* α-cristobalite SiO2(101) with a single-silanol density of 4.9 nm⁻², band of the bend of OH bonded to Si and Y (one mode per cell) at the reacting site after the step Y-O-H* + HfCl4 → Y-O-HfCl3* + HCl (earlier: YCp3 binds at O-H and loses Cp as CpH, then H2O replaces the grafted group's Cp with OH, releasing CpH (twice)), cell covering 1.6 square nanometres: PBEsol (remark: not checked against measurements; another conformer than in r2SCAN+rVV10; one OH had gained or lost an atom beforehand, which the equation doesn't show; the product may have lower forms; rough, from few k-points) infrared intensity (per cell, summed over both in-plane directions) 5.9 km/mol
* monoclinic HfO2 (P21/c), Sc on Hf's site next to interstitial H, charge +1, spin 1/2, about C1 symmetry, nucleus: Hf with 7 O at 2.05 to 2.21 Å, 2.19 Å from the atom with the most spin: r2SCAN on HSE06 geometries net spin on the atom (in its Voronoi cell) -0.013 electrons
* reaction Ru(CH3)Cl3* + H* → RuCl3* + CH4* on the Al/Ru-terminated RuAl(110) surface: optB88-vdW//rev-vdW-DF2 (remark: this method puts whole depositions too far uphill) reaction energy (each species adsorbed separately) 0.56 eV
* Ti(OiPr)4 adsorbed on fluorinated monoclinic ZrO2(-111), with 18.0 F per nm², coverage 0.56 per nm², intact: r2SCAN+rVV10 (remark: not checked against measurements; the surface is metastable, as it has a lower form; a bond of the surface opens) adsorption energy (negative if bound) -2.40 eV
* diamond-cubic Ge (Fd-3m), Au on Ge's site, at the measured lattice, charge 0, spin 1/2, about Cs symmetry, nucleus: Ge with 4 Ge at 2.43 to 2.46 Å, 4.73 Å from the atom with the most spin, mean of 2 alike: HSE06 (remark: sensitive to the k-mesh; rough, as it's sensitive to the k-mesh; the isotropic part lacks core polarization) principal ⁷³Ge hyperfine value (smallest in size) -4.81 MHz, principal ⁷³Ge hyperfine value (middle in size) -4.86 MHz, principal ⁷³Ge hyperfine value (largest in size) -8.22 MHz
* adsorbate-free Co(0001), reaction NMe2* → NMe* + CH3* (ligand's decomposition on a metal; following HNMe2 → NMe2* + H), cell cross-section 0.84 nm² parallel to the surface: r2SCAN+rVV10 Bader charge of the reacting N atom at the transition state -1.05 e, Bader charge of the reacting C atom at the transition state -0.09 e
* gas-phase ion-pair formation e⁻ + Si(OMe)3(dmp) → Si(OMe)2(dmp)⁺ + OCH3⁻ + e⁻, dmp: 3-dimethylaminopropyl: PBE0-D3(BJ)//ωB97X-D3(BJ) (remark: not checked against measurements) thermochemical threshold energy at 0 K 7.11 eV
* Ta-site Pd in amorphous TaC, averaged over sites: r²SCAN (remark: not checked against measurements; a learned potential made the glass) substitution energy (against bulk Pd and bulk Ta) 2.11 eV
* amorphous Ga-Zn oxide (Ga:Zn = 5:1), O atom (bonded to 3 Ga; 3.06 Å from the defect) at an O vacancy holding one H (charge +1; as H on metal; the missing O was bonded to 2 Ga and 1 Zn; nearest metals Ga at 1.7 Å, Zn at 2.0 Å, Ga at 2.5 Å, Ga at 2.8 Å and Ga at 3.2 Å): r²SCAN (remark: such values missed their lab check; a learned potential made the glass) quadrupole coupling C_Q of ¹⁷O 5.20 MHz, field-gradient asymmetry η 0.20
* Zr (P63/mmc), B trapped at a vacancy, B next to 6 Zr, including the vacancy's formation, B taken from B2H6 with release of H2: r²SCAN (remark: not checked against measurements; a site further from the vacancy may bind it more) solution energy (without zero-point energy) 1.82 eV, solution energy (with zero-point energy) 1.48 eV
* the aqueous cleavage of the Si-O bond of SiF3-OSn(OH)3 (a cluster model of a silicate of Sn) by HF, 3 further explicit waters, etchant at 1 mol/L, associative path: PBE0-D3(BJ)/SMD//B3LYP-D4 (remark: this method missed its lab check; includes the metal's uptake of water; the metal may hold too few waters; forms with a further bridge, which can be much lower, were left out) Gibbs energy of the third intermediate relative to the separated reactants (adduct, 25 °C) -35.9 kJ/mol, Gibbs energy of the fourth transition state relative to the separated reactants (Si-O breaks and H transfer, 25 °C) -8.4 kJ/mol, Gibbs energy of the product complex relative to the separated reactants (25 °C) -33.1 kJ/mol
* gaseous RhCl(PF3), name: chloro(trifluorophosphine)rhodium: G0W0@ωB97X-D3(BJ)//ωB97X-D3(BJ) (remark: not checked against measurements; a ground state's spin is unsure) binding energy of occupied level 13 (counted from the highest, with levels of like energy grouped) 16.7 eV, binding energy of occupied level 14 (counted from the highest, with levels of like energy grouped) 17.2 eV, binding energy of occupied level 15 (counted from the highest, with levels of like energy grouped) 18.3 eV, binding energy of occupied level 16 (counted from the highest, with levels of like energy grouped) 19.5 eV, binding energy of occupied level 17 (counted from the highest, with levels of like energy grouped) 20.3 eV, binding energy of occupied level 18 (counted from the highest, with levels of like energy grouped) 23.3 eV
* ordered Ga0.25Al0.75P (P-43m, No. 215), O_P, ordered alloy: DD-RSH-CAM (remark: a charge may not be stable; this method missed its lab check on levels) emission width at 300 K (hole capture at charge 0) 0.42 eV
* zincite (zinc monoxide), Mo_Zn, charge +3, spin 1/2, about Cs symmetry, nucleus: O with 4 Zn at 1.94 to 1.98 Å, 4.02 Å from the atom with the most spin, mean of 2 alike: PBEsol on HSE06 geometries isotropic ¹⁷O hyperfine coupling a -4.37 MHz, axial ¹⁷O hyperfine coupling b (A∥ = a + 2b) -0.65 MHz, net spin on the atom (in its Voronoi cell) 0.004 electrons
* polar Pca2₁ phase of HfO2 with 6.25 cat.% Al and 3.12 cat.% Mo, cell and ions relaxed to zero stress, single Hf29Al2MoO64 SQS cell, single-domain state, 1 along the long axis, 3 along P measured from the fluorite phase: PBEsol (remark: not checked against measurements) piezoelectric constant d33,f of a clamped film (along c) -4.65 pm/V
* cyclo-CCCH2CHCHCHCHCH adsorbed on Rh(100): RPBE//rev-vdW-DF2 (remark: the same calculation in rev-vdW-DF2 missed its lab check) formation energy (against CH4(g) and H2(g)) 9.97 eV